DFT results

| Crystal | Space group | Theory | Result |
|---|---|---|---|
| In5P2AsSb2 | R3m | r2SCAN | cell length a 4.388 angstrom; lattice parameter c 53.91 angstrom; ρ_calc 5.289 g cm⁻³; mean distance to the closest neighbouring atom 2.636 angstrom; shortest interatomic distance 2.555 angstrom |
| Sn4SSe7 | P3m1 | PBE+D3(BJ) | cell length a 3.819 angstrom; lattice parameter c 23.91 angstrom |